In3BP4 (No. 115) | GFN1-xTB (tight binding) (remark: without LO-TO splitting) | top optical phonon: 570 cm-1
barium tin telluride (Ba2SnTe3) (No. 164) | DFT (PBEsol) | long-wavelength refractive index (mean over directions): 3.083
Au2ZnSiTe4 (No. 82), in the Ag2ZnSiTe4 lattice | HSE06 hybrid DFT | calculated band gap: 0.51 eV
cadmium mercury zinc sulfide (CdHg3ZnS5) (No. 160) | DFT-LDA | volume: 23.4 Å³/atom
Li2Sr2PAs (P-6m2) | HSE06 hybrid DFT | calculated smallest direct gap: 2.041 eV | hole mass (harmonic mean over directions): 0.292 m_e
aluminum telluride (AlTe) (No. 225) | HSE06 hybrid DFT (remark: without LO-TO splitting) | top optical phonon: 132 cm-1
Sc2SiAl (Pmma) | DFT (PBEsol) | bulk modulus: 87 GPa
W2RuAl3 intermetallic (No. 194) | DFT (PBEsol) | phonon-limited resistivity at 300 K: 37.2 μΩ cm